DFT results

α-cristobalite SiO2(101) with 4.9 single silanols per nm², C atom (in C4H12NO3Si; bonded to 2 H, O and N) of the adsorbed product of the step O-SiMe2(NMe2)* + O3 → O-SiMe2(NMeCH2-OOOH)* (earlier: SiMe2(NMe2)2 binds at O-H and loses NMe2 as HNMe2), coverage 0.61 per nm²
functional: PBEsol ΔSCF on r2SCAN+rVV10 geometries
remark: its lab check passed, but had no case like this; the product may have lower forms
C 1s XPS binding energy referred to the vacuum level of the surface before adsorption and calibrated to a single measured peak: 293.25 eV